With r2SCAN, we obtain for intermetallic Mg2Cu2AgZn5 (P4/mbm, no. 127) a spectral reflectance R(λ) at 450 nm of 76 %, a spectral reflectance R(λ) at 550 nm of 82 %, a spectral reflectance R(λ) at 633 nm of 82 % and a spectral reflectance R(λ) at 650 nm of 82 %.
Calculations on Sc3RhIr2Sn3 (P-62m) with r2SCAN yield a spectral reflectance R(λ) at 450 nm of 48 %, a spectral reflectance R(λ) at 550 nm of 47 %, a spectral reflectance R(λ) at 633 nm of 46 % and a spectral reflectance R(λ) at 650 nm of 45 %.
With r2SCAN, we obtain for intermetallic BaLaAg2 (Pmn21, no. 31) a spectral reflectance R(λ) at 450 nm of 44 %, a spectral reflectance R(λ) at 550 nm of 48 %, a spectral reflectance R(λ) at 633 nm of 51 % and a spectral reflectance R(λ) at 650 nm of 52 %.
With r2SCAN, we obtain for intermetallic NbRh2Pt6 (P42/mnm, no. 136) a spectral reflectance R(λ) at 450 nm of 69 %, a spectral reflectance R(λ) at 550 nm of 64 %, a spectral reflectance R(λ) at 633 nm of 65 % and a spectral reflectance R(λ) at 650 nm of 66 %.
With r2SCAN, we obtain for BaGdO3 (barium gadolinium oxide) (R-3c, no. 167) a spectral reflectance R(λ) at 450 nm of 2 %, a spectral reflectance R(λ) at 550 nm of 44 %, a spectral reflectance R(λ) at 633 nm of 47 % and a spectral reflectance R(λ) at 650 nm of 48 %.
With r2SCAN, we obtain for Y3NbPd12 (P4/mmm) a spectral reflectance R(λ) at 450 nm of 54 %, a spectral reflectance R(λ) at 550 nm of 50 %, a spectral reflectance R(λ) at 633 nm of 55 % and a spectral reflectance R(λ) at 650 nm of 56 %.
Calculations on Sc3HfIr2 (Pmc21) with r2SCAN yield a spectral reflectance R(λ) at 450 nm of 45 %, a spectral reflectance R(λ) at 550 nm of 47 %, a spectral reflectance R(λ) at 633 nm of 50 % and a spectral reflectance R(λ) at 650 nm of 50 %.
With r2SCAN, we obtain for intermetallic Y2CuSn (Amm2, no. 38) a spectral reflectance R(λ) at 450 nm of 35 %, a spectral reflectance R(λ) at 550 nm of 49 %, a spectral reflectance R(λ) at 633 nm of 52 % and a spectral reflectance R(λ) at 650 nm of 53 %.
Calculations on Mn2AlSi (manganese aluminum silicide) (I4/mmm, no. 139) with r2SCAN yield a spectral reflectance R(λ) at 450 nm of 49 %, a spectral reflectance R(λ) at 550 nm of 50 %, a spectral reflectance R(λ) at 633 nm of 52 % and a spectral reflectance R(λ) at 650 nm of 53 %.
Calculations on intermetallic ScNi2Zn3 (P6/mmm, no. 191) with r2SCAN yield a spectral reflectance R(λ) at 450 nm of 51 %, a spectral reflectance R(λ) at 550 nm of 51 %, a spectral reflectance R(λ) at 633 nm of 48 % and a spectral reflectance R(λ) at 650 nm of 50 %.
With r2SCAN, we obtain for intermetallic Ir2CuZn3 (Cmmm, no. 65) a spectral reflectance R(λ) at 450 nm of 52 %, a spectral reflectance R(λ) at 550 nm of 55 %, a spectral reflectance R(λ) at 633 nm of 57 % and a spectral reflectance R(λ) at 650 nm of 58 %.
With r2SCAN, we obtain for EuOsRhSi2 (europium osmium rhodium silicide) (I-4m2, no. 119) a spectral reflectance R(λ) at 450 nm of 46 %, a spectral reflectance R(λ) at 550 nm of 45 %, a spectral reflectance R(λ) at 633 nm of 45 % and a spectral reflectance R(λ) at 650 nm of 44 %.
With r2SCAN, we obtain for Ca3Ni6IrB2 (calcium nickel iridium boride) (R-3m, no. 166) a spectral reflectance R(λ) at 450 nm of 50 %, a spectral reflectance R(λ) at 550 nm of 53 %, a spectral reflectance R(λ) at 633 nm of 59 % and a spectral reflectance R(λ) at 650 nm of 59 %.
With r2SCAN, we obtain for intermetallic VCoNi (Cmcm, no. 63) a spectral reflectance R(λ) at 450 nm of 62 %, a spectral reflectance R(λ) at 550 nm of 64 %, a spectral reflectance R(λ) at 633 nm of 63 % and a spectral reflectance R(λ) at 650 nm of 63 %.
With r2SCAN, we obtain for inverse Heusler Fe2RhSi a spectral reflectance R(λ) at 450 nm of 45 %, a spectral reflectance R(λ) at 550 nm of 59 %, a spectral reflectance R(λ) at 633 nm of 63 % and a spectral reflectance R(λ) at 650 nm of 62 %.
With r2SCAN, we obtain for Ba2Pt6GeSi (C2/m) a spectral reflectance R(λ) at 450 nm of 53 %, a spectral reflectance R(λ) at 550 nm of 53 %, a spectral reflectance R(λ) at 633 nm of 53 % and a spectral reflectance R(λ) at 650 nm of 53 %.
Calculations on intermetallic Li6CdIn (Amm2, no. 38) with r2SCAN yield a spectral reflectance R(λ) at 450 nm of 66 %, a spectral reflectance R(λ) at 550 nm of 66 %, a spectral reflectance R(λ) at 633 nm of 67 % and a spectral reflectance R(λ) at 650 nm of 67 %.
With r2SCAN, we obtain for intermetallic ScPtAl4 (Cmcm, no. 63) a spectral reflectance R(λ) at 450 nm of 62 %, a spectral reflectance R(λ) at 550 nm of 59 %, a spectral reflectance R(λ) at 633 nm of 60 % and a spectral reflectance R(λ) at 650 nm of 60 %.
Calculations on Y2Zn5Ga3 (P-4m2) with r2SCAN yield a spectral reflectance R(λ) at 450 nm of 55 %, a spectral reflectance R(λ) at 550 nm of 56 %, a spectral reflectance R(λ) at 633 nm of 57 % and a spectral reflectance R(λ) at 650 nm of 58 %.
With r2SCAN, we obtain for Pd8PtSb2 (palladium platinum antimonide) (C2/m, no. 12) a spectral reflectance R(λ) at 450 nm of 56 %, a spectral reflectance R(λ) at 550 nm of 58 %, a spectral reflectance R(λ) at 633 nm of 61 % and a spectral reflectance R(λ) at 650 nm of 62 %.
With r2SCAN, we obtain for intermetallic Y2Co2Zn (Immm, no. 71) a spectral reflectance R(λ) at 450 nm of 54 %, a spectral reflectance R(λ) at 550 nm of 51 %, a spectral reflectance R(λ) at 633 nm of 54 % and a spectral reflectance R(λ) at 650 nm of 54 %.
Calculations on KBaAg2Te4 (I4mm) with r2SCAN+rVV10 yield a spectral reflectance R(λ) at 450 nm of 19 %, a spectral reflectance R(λ) at 550 nm of 13 %, a spectral reflectance R(λ) at 633 nm of 45 % and a spectral reflectance R(λ) at 650 nm of 52 %.
With r2SCAN, we obtain for NiPdCuGa (I-4m2) a spectral reflectance R(λ) at 450 nm of 57 %, a spectral reflectance R(λ) at 550 nm of 54 %, a spectral reflectance R(λ) at 633 nm of 60 % and a spectral reflectance R(λ) at 650 nm of 61 %.
With r2SCAN+rVV10, we obtain for Co2PdTe6 (P-31m) a spectral reflectance R(λ) at 450 nm of 56 %, a spectral reflectance R(λ) at 550 nm of 59 %, a spectral reflectance R(λ) at 633 nm of 56 % and a spectral reflectance R(λ) at 650 nm of 57 %.
With r2SCAN, we obtain for ScRh5Zn4 (P4/mmm) a spectral reflectance R(λ) at 450 nm of 47 %, a spectral reflectance R(λ) at 550 nm of 50 %, a spectral reflectance R(λ) at 633 nm of 51 % and a spectral reflectance R(λ) at 650 nm of 52 %.
With r2SCAN+rVV10, we obtain for SrPdBi (I41md) a spectral reflectance R(λ) at 450 nm of 40 %, a spectral reflectance R(λ) at 550 nm of 41 %, a spectral reflectance R(λ) at 633 nm of 48 % and a spectral reflectance R(λ) at 650 nm of 47 %.
Calculations on SrCaSn2P2 (strontium calcium tin phosphide) (P4mm, no. 99) with r2SCAN+rVV10 yield a spectral reflectance R(λ) at 450 nm of 34 %, a spectral reflectance R(λ) at 550 nm of 42 %, a spectral reflectance R(λ) at 633 nm of 40 % and a spectral reflectance R(λ) at 650 nm of 37 %.
Calculations on Zr2RhIr3Si4 (zirconium rhodium iridium silicide) (P-4m2, no. 115) with r2SCAN yield a spectral reflectance R(λ) at 450 nm of 49 %, a spectral reflectance R(λ) at 550 nm of 49 %, a spectral reflectance R(λ) at 633 nm of 46 % and a spectral reflectance R(λ) at 650 nm of 47 %.
Calculations on intermetallic BaPtZnSn2 (P4/nmm, no. 129) with r2SCAN yield a spectral reflectance R(λ) at 450 nm of 45 %, a spectral reflectance R(λ) at 550 nm of 47 %, a spectral reflectance R(λ) at 633 nm of 54 % and a spectral reflectance R(λ) at 650 nm of 53 %.
With r2SCAN, we obtain for intermetallic YAg7Ga5 (Imm2, no. 44) a spectral reflectance R(λ) at 450 nm of 65 %, a spectral reflectance R(λ) at 550 nm of 69 %, a spectral reflectance R(λ) at 633 nm of 72 % and a spectral reflectance R(λ) at 650 nm of 72 %.
Calculations on La2CuN (lanthanum copper nitride) (Cmcm, no. 63) with r2SCAN yield a spectral reflectance R(λ) at 450 nm of 38 %, a spectral reflectance R(λ) at 550 nm of 39 %, a spectral reflectance R(λ) at 633 nm of 41 % and a spectral reflectance R(λ) at 650 nm of 41 %.
With r2SCAN, we obtain for Pt2AuIn (I4/mmm) a spectral reflectance R(λ) at 450 nm of 49 %, a spectral reflectance R(λ) at 550 nm of 57 %, a spectral reflectance R(λ) at 633 nm of 56 % and a spectral reflectance R(λ) at 650 nm of 57 %.